Computed values

When a Ga atom (in C2H6GaO; bonded to O and C, and to 2 O of the surface) of the adsorbed product of the step O-GaMe2* + N2O → O-GaMe(OMe)* + N2 (earlier: GaMe3 binds at O-H and loses Me as CH4) on OH-terminated β-Ga2O3(010) with 5.8 terminal and 5.8 bridging hydroxyls per nm² (coverage 0.73 per nm²) is calculated with r2SCAN+rVV10 (remark: the product may have lower forms), the interatomic distance between bonded Ga and O atoms is 1.89 Å, the interatomic distance between bonded Ga and C atoms is 1.94 Å, the d_min(Ga_ads–O_surf) is 1.84 Å, the longest Ga–O bond length to the surface is 1.96 Å and the z − z(top heavy atom of the adsorbate-free surface) is -0.1 Å.